First-principles data

At the r2SCAN+rVV10 level, amorphous Si63Ba37 oxide (remark: a learned potential made the glass) shows a density of 3.812 g/cm³, a Young's modulus of 56.4 GPa, a mean coordination of the cations of 5.40, a mean bond length of 2.271 Å and a formation energy of -3.15 eV/atom.
According to r2SCAN+rVV10, non-crystalline Al₀.₆₁Sr₀.₁₇La₀.₁₄Nb₀.₀₈O₁.₅ (remark: a learned potential made the glass) has a density of 3.963 g/cm³, a Young's modulus of 95.7 GPa, a mean coordination of the cations of 5.19, a mean bond length of 2.122 Å and a formation energy of -3.30 eV/atom.
According to r2SCAN with HSE06's shift, amorphous Al70Li18Si12 oxide (remark: a learned potential made the glass) has a calculated Tauc gap of 5.83 eV and a refractive index at 633 nm of 1.617.
According to r2SCAN with HSE06's shift, amorphous Sb32As11Te57 (remark: a learned potential made the glass) has a refractive index at 1550 nm of 5.126.